Within DFT (r2SCAN), a neutral vacant oxygen site ($\mathrm{Va_{O}}$) in Han purple (CuBaSi$_{2}$O$_{6}$) (space group I4$_{1}$/acd, no. 142) (at the O-rich extreme) is found to have a ΔE$_{f}$ of 4.88 eV.

A neutral vacant nickel site ($\mathrm{Va_{Ni}}$) in intermetallic ThNiCu (space group Pmma, no. 51) was studied in DFT (r2SCAN), where its M$_{tot}$(with vacancy) − M$_{tot}$(pristine) equals 0.00 μB.